{"formula": "β-phase Ga₂O₃ (010) facet with a hydroxyl layer of 5.8 terminally bound and 5.8 bridge-bonded OH per nm²", "case": "C atom (in C6H18HfN3; bonded to 3 H and N; one of 6 alike) of the adsorbed product of the step O-H* + Hf(NMe2)4 → O-Hf(NMe2)3* + HNMe2, adsorbed at an areal density of 0.73/nm²", "xc": "PBEsol ΔSCF on r2SCAN+rVV10 geometries", "remark": "not checked against measurements; the product may have lower forms", "core-level C 1s binding-energy shift (relative to C bonded to 3 H and N in gaseous Hf(NMe2)4, a mean over 8 such atoms) [eV]": -0.86}